Calculated properties

formula	symmetry	theory	result
Ga2Si2O7	Fd-3m	LDA	volume per atom 8.5 Å³/atom
CsIrSe2	No. 164	AK13	mean high-frequency relative permittivity 8.017; mean long-wavelength refractive index 2.831